With PBE0-D3(BJ), we obtain for the gas-phase reaction GeH3(SMe) → GeH3 + SMe (remark: not checked against measurements) a bond dissociation enthalpy at 298 K of 301.3 kJ/mol and a reaction entropy at 298 K and 1 bar of 151 J/(mol K).